First-principles data

Crystal & Space group & Functional & Result \\
\hline
CsFeMoO5 (cesium iron molybdenum oxide) & Pnna, orthorhombic & r2SCAN meta-GGA & largest site-resolved magnetic moment 3.47 μB; magnetization 0.00 T; FM stabilisation energy against the most favourable competing order -376 meV per magnetic atom \\
Co2Ni4B & P21/c & r2SCAN meta-GGA & volume per atom 10 Å3/atom \\
Lu2NiO5 (lutetium nickel oxide) & C2/m, monoclinic & r2SCAN+U & density ρ 8.91 g/cm³; formation energy with respect to competing phases 336 meV atom⁻¹ \\
Cr2MnGe (chromium manganese germanide) & Cmcm, orthorhombic & r2SCAN meta-GGA & net spin moment 0.9 Bohr magnetons per atom \\